Crystal; Space group; Case; Functional; Remark; Result
B5P2AsSb2; P1; -; PBEsol+D3(BJ); -; volume 13.9 Å³/atom
Pb2Sn4TeSSe4; Cmmm; -; GGA-PBEsol; -; formation energy -0.41 eV/atom
In7GaAs5Sb3; Pm, monoclinic; Se(As) defect (site 4 of 5), 1 out of 10; r²SCAN; doubtful; substitution energy 0.03 eV
GaAl2As2Sb; Imm2, orthorhombic; -; GGA-PBEsol; -; "computed widest gap near the Fermi level 0.983 eV; computed gap between filled and empty levels 0.983 eV"